Computed values

Compound	Space group	System	Functional	Remark	Spin-up minus spin-down p occupation in the atom's PAW sphere [electrons]
w-aluminum nitride	-	lithium–sulfur defect pair (Li(Al)–S(N)), charge +1, spin 1, about Cs symmetry, nucleus: N with 3 Al at 1.89 to 1.93 Å and 1 Li at 2.10 Å, with the most spin, mean of 2 alike	HSE06 hybrid DFT	-	0.501
alpha-aluminum oxide	-	carbon–gallium defect pair (C(Al)–Ga(Al)), charge 0, spin 1/2, about C1 symmetry, nucleus: O with 4 Al at 1.84 to 1.97 Å, 2.57 Å from the atom with the most spin	HSE06 hybrid DFT	this charge is never the stable one	0.010
wurtzite zinc oxide	P6₃mc	silver–magnesium defect pair (Ag(Zn)–Mg(Zn)), charge 0, spin 1/2, about C1 symmetry, nucleus: O with 3 Zn at 1.94 to 1.99 Å and 1 Ag at 2.08 Å, 2.08 Å from the atom with the most spin	HSE06 hybrid DFT	-	0.140
ordered Hf₀.₅Zr₀.₅O₂	Pc	aluminum–nitrogen defect pair (Al(Zr)–N(O)), polar orthorhombic phase, Hf and Zr in alternate (001) planes, charge +1, spin 1/2, on the O site with 1 Hf and 2 Zr at a mean 2.11 Å, about C1 symmetry, nucleus: N with 1 O at 1.41 Å, 1 Al at 1.93 Å and 1 Hf at 2.34 Å, part of the defect and with the most spin	HSE06 hybrid DFT	-	0.549
monoclinic HfO2	P21/c	Al on Hf's site next to Al on Hf's site, charge -1, spin 1/2, about C1 symmetry, nucleus: O with 1 Al at 1.92 Å and 1 Hf at 2.18 Å, with the most spin	HSE06 hybrid DFT	this charge is never the stable one	0.619
β-silicon nitride	-	germanium–phosphorus defect pair (Ge(Si)–P(Si)), charge 0, spin 1/2, about C1 symmetry, nucleus: N with 2 Si at 1.70 to 1.71 Å and 1 Ge at 1.86 Å, 1.86 Å from the atom with the most spin	HSE06 hybrid DFT	this charge is never the stable one	0.014
alpha-quartz SiO2	P3221	Pb on Si's site, charge -1, spin 1/2, about C1 symmetry, nucleus: O with 2 Si at 1.62 Å, 3.28 Å from the atom with the most spin	HSE06 hybrid DFT	-	0.004
rutile titanium dioxide	-	cobalt on the titanium site, charge +1, spin 1, about C1 symmetry, nucleus: O with 3 Ti at 1.93 to 1.98 Å, 2.81 Å from the atom with the most spin	HSE06 hybrid DFT	this charge is never the stable one	0.016